| Formula | Space group | Functional | Density of states within about 0.2 eV of the Fermi level [states/eV per atom] |
|---|---|---|---|
| NbWGeC3 | P3m1 | BEEF-vdW | 0.439 |